PBEsol on rescaled r2SCAN geometries run on CuAl2 (I4/mcm), free-standing 3.11 nm thick (110) film, 29 atomic layers, both faces Al-terminated and cut 1.35 Å above the next Al layer (remark: not checked against measurements) finished: excess energy with respect to bulk at 0 K with metallic aluminum as the reference for surplus atoms = 0.069 eV atom⁻¹, 0 K surface excess energy per nominal area with a metallic Al reservoir for off-stoichiometric atoms = 1.18 J/m2
r2SCAN run on tantalum (Ta) (Im-3m), freestanding 0.49-nm-diameter nanowire oriented along the [111] direction, 3 atoms per unit cell (remark: not checked against measurements; magnetic here, unlike the bulk, perhaps spuriously) finished: energy per atom relative to the bulk crystal at 0 K = 2.715 eV atom⁻¹, (E − E_bulk)/A at 0 K (A the nominal surface area) = 2.95 J/m2
PBEsol on rescaled r2SCAN geometries run on PtAl (P213), freestanding 0.55-nm-diameter nanowire oriented along the [100] direction, 8 atoms per unit cell, composition Al4Pt4 (remark: not checked against measurements; partly reconstructed from the ideal cut) finished: energy per atom relative to the bulk crystal at 0 K = 1.222 eV atom⁻¹, (E − E_bulk)/A at 0 K (A the nominal surface area) = 1.86 J/m2
r2SCAN run on vanadium disilicide (VSi2) (P6222), freestanding 0.46-nm-diameter nanowire oriented along the [2-1-10] direction, 6 atoms per unit cell, composition V2Si4 (remark: not checked against measurements; magnetic here, unlike the bulk, perhaps spuriously) finished: energy per atom relative to the bulk crystal at 0 K = 1.291 eV atom⁻¹, (E − E_bulk)/A at 0 K (A the nominal surface area) = 1.90 J/m2
r2SCAN run on rhodium (Rh) (Fm-3m), freestanding 1.06-nm-diameter nanowire oriented along the [111] direction, 42 atoms per unit cell (remark: not checked against measurements; magnetic here, unlike the bulk, perhaps spuriously) finished: energy per atom relative to the bulk crystal at 0 K = 0.888 eV atom⁻¹, (E − E_bulk)/A at 0 K (A the nominal surface area) = 2.73 J/m2
RPBE on rescaled r2SCAN geometries run on silver (Ag) (Fm-3m), freestanding 3.08 nm (100) film, 15 monolayers (remark: not checked against measurements) finished: energy per atom relative to the bulk crystal at 0 K = 0.045 eV atom⁻¹, (E − E_bulk)/A at 0 K (A the nominal surface area) = 0.61 J/m2
PBEsol run on cobalt aluminide (CoAl) (Pm-3m), freestanding 0.78-nm-diameter nanowire oriented along the [100] direction, 12 atoms per unit cell, composition Al6Co6 (remark: not checked against measurements) finished: energy per atom relative to the bulk crystal at 0 K = 1.030 eV atom⁻¹, (E − E_bulk)/A at 0 K (A the nominal surface area) = 2.86 J/m2
r2SCAN run on molybdenum disilicide (MoSi2) (I4/mmm), freestanding 1.06-nm-diameter nanowire oriented along the [100] direction, 21 atoms per unit cell, composition Mo7Si14 (remark: not checked against measurements; magnetic here, unlike the bulk, perhaps spuriously) finished: energy per atom relative to the bulk crystal at 0 K = 0.795 eV atom⁻¹, (E − E_bulk)/A at 0 K (A the nominal surface area) = 2.51 J/m2
PBEsol on rescaled r2SCAN geometries run on cobalt monosilicide (CoSi) (P213), freestanding 0.66 nm (100) film, 12 atomic planes, top and bottom Co/Si-terminated and truncated 1.32 Å above the next Co/Si plane (remark: not checked against measurements) finished: energy per atom relative to the bulk crystal at 0 K = 0.593 eV atom⁻¹, (E − E_bulk)/A at 0 K (A the nominal surface area) = 2.96 J/m2
r2SCAN run on tantalum nitride (TaN) (P-6m2), freestanding 0.46-nm-diameter nanowire oriented along the [10-10] direction, 8 atoms per unit cell, composition Ta4N4 (remark: not checked against measurements; partly reconstructed from the ideal cut) finished: energy per atom relative to the bulk crystal at 0 K = 1.681 eV atom⁻¹, (E − E_bulk)/A at 0 K (A the nominal surface area) = 2.90 J/m2
RPBE on rescaled PBEsol geometries run on cobalt (Co) (P63/mmc), freestanding 0.4 nm (0001) film, 2 monolayers (remark: not checked against measurements) finished: energy per atom relative to the bulk crystal at 0 K = 0.627 eV atom⁻¹, (E − E_bulk)/A at 0 K (A the nominal surface area) = 1.84 J/m2
r2SCAN run on PtSi (Pnma), free-standing 0.44 nm diameter [001] nanowire, 6 atoms per repeat, as Pt3Si3 (remark: not checked against measurements; partly reconstructed from the ideal cut) finished: energy per atom relative to the bulk crystal at 0 K = 1.399 eV atom⁻¹, (E − E_bulk)/A at 0 K (A the nominal surface area) = 1.63 J/m2
RPBE on rescaled r2SCAN geometries run on copper (Cu) (Fm-3m), freestanding 0.75-nm-diameter nanowire oriented along the [100] direction, 14 atoms per unit cell (remark: not checked against measurements) finished: energy per atom relative to the bulk crystal at 0 K = 0.562 eV atom⁻¹, (E − E_bulk)/A at 0 K (A the nominal surface area) = 1.41 J/m2
r2SCAN run on nickel monosilicide (NiSi) (Pnma), freestanding 0.42-nm-diameter nanowire oriented along the [100] direction, 6 atoms per unit cell, composition Ni3Si3 (remark: not checked against measurements; partly reconstructed from the ideal cut) finished: energy per atom relative to the bulk crystal at 0 K = 1.552 eV atom⁻¹, (E − E_bulk)/A at 0 K (A the nominal surface area) = 2.20 J/m2
PBEsol on rescaled r2SCAN geometries run on ruthenium aluminide (RuAl) (Pm-3m), freestanding 1.48 nm (110) film, 7 monolayers (remark: not checked against measurements) finished: energy per atom relative to the bulk crystal at 0 K = 0.283 eV atom⁻¹, (E − E_bulk)/A at 0 K (A the nominal surface area) = 2.53 J/m2
PBEsol on rescaled r2SCAN geometries run on nickel disilicide (NiSi2) (Fm-3m), freestanding 0.31 nm (111) film, 3 atomic layers, Si termination top and bottom, bulk-truncated d_12(Si–Ni) = 0.78 Å (remark: not checked against measurements) finished: energy per atom relative to the bulk crystal at 0 K = 0.679 eV atom⁻¹, (E − E_bulk)/A at 0 K (A the nominal surface area) = 1.30 J/m2
r2SCAN run on scandium trialuminide (Al3Sc) (Pm-3m), freestanding 1.89 nm (111) film, 8 monolayers (remark: not checked against measurements) finished: energy per atom relative to the bulk crystal at 0 K = 0.153 eV atom⁻¹, (E − E_bulk)/A at 0 K (A the nominal surface area) = 1.35 J/m2
PBEsol on rescaled r2SCAN geometries run on Au (Fm-3m), free-standing 1.86 nm thick (100) film, 9 atomic layers (remark: not checked against measurements) finished: energy per atom relative to the bulk crystal at 0 K = 0.136 eV atom⁻¹, (E − E_bulk)/A at 0 K (A the nominal surface area) = 1.18 J/m2
PBEsol on rescaled r2SCAN geometries run on tantalum disilicide (TaSi2) (P6222), freestanding 0.48-nm-diameter nanowire oriented along the [2-1-10] direction, 6 atoms per unit cell, composition Ta2Si4 (remark: not checked against measurements; partly reconstructed from the ideal cut) finished: energy per atom relative to the bulk crystal at 0 K = 1.638 eV atom⁻¹, (E − E_bulk)/A at 0 K (A the nominal surface area) = 2.19 J/m2
PBEsol on rescaled r2SCAN geometries run on TiSi2 (Fddd), free-standing 0.44 nm diameter [010] nanowire, with a the shortest axis and c the longest, 9 atoms per repeat, as Ti3Si6 (remark: not checked against measurements; partly reconstructed from the ideal cut) finished: energy per atom relative to the bulk crystal at 0 K = 1.622 eV atom⁻¹, (E − E_bulk)/A at 0 K (A the nominal surface area) = 2.07 J/m2
RPBE on rescaled r2SCAN geometries run on ruthenium monosilicide (RuSi) (Pm-3m), freestanding 0.93-nm-diameter nanowire oriented along the [100] direction, 16 atoms per unit cell, composition Ru8Si8 (remark: not checked against measurements) finished: energy per atom relative to the bulk crystal at 0 K = 0.646 eV atom⁻¹, (E − E_bulk)/A at 0 K (A the nominal surface area) = 1.90 J/m2
RPBE on rescaled r2SCAN geometries run on Nb (Im-3m), free-standing 0.94 nm thick (110) film, 4 atomic layers (remark: not checked against measurements) finished: energy per atom relative to the bulk crystal at 0 K = 0.470 eV atom⁻¹, (E − E_bulk)/A at 0 K (A the nominal surface area) = 1.91 J/m2
PBEsol on rescaled r2SCAN geometries run on iridium monosilicide (IrSi) (Pnma), freestanding 0.74-nm-diameter nanowire oriented along the [010] direction, 10 atoms per unit cell, composition Ir5Si5 (remark: not checked against measurements) finished: energy per atom relative to the bulk crystal at 0 K = 1.301 eV atom⁻¹, (E − E_bulk)/A at 0 K (A the nominal surface area) = 2.75 J/m2
RPBE on rescaled r2SCAN geometries run on IrAl (Pm-3m), free-standing 1.17 nm diameter [100] nanowire, 24 atoms per repeat, as Al12Ir12 (remark: not checked against measurements) finished: energy per atom relative to the bulk crystal at 0 K = 0.616 eV atom⁻¹, (E − E_bulk)/A at 0 K (A the nominal surface area) = 2.10 J/m2